Computed values

When trigonal ZrTaSTe3 in P3m1 (+1.5% isotropic strain within the (0001) plane) is calculated with DFT (LDA), the calculated band gap is 0.00 eV.